Calculated properties

gaseous AlI2, name: aluminium diiodide | binary-encounter-Bethe (BEB) theory on Hartree-Fock orbitals with an ωB97M-V threshold (remark: not checked against measurements) | total electron-impact ionization cross section at 50 eV 13.9 Å² | total electron-impact ionization cross section at 70 eV 13.4 Å² | total electron-impact ionization cross section at 100 eV 12.1 Å² | total electron-impact ionization cross section at 200 eV 8.58 Å² | total electron-impact ionization cross section at 500 eV 4.63 Å² | total electron-impact ionization cross section at 1000 eV 2.71 Å²